Calculated properties

compound & symmetry & functional & remark & energy of formation [eV/atom] \\
\hline
Ag$_2$HgGeS$_4$ & I-4 & MACE-MPA-0 (machine-learned potential) & - & -0.22 \\
Na$_2$ScSbTe$_4$ & P2/m & DFT-LDA & doubtful: it includes the strain energy of another functional's geometry & -0.80 \\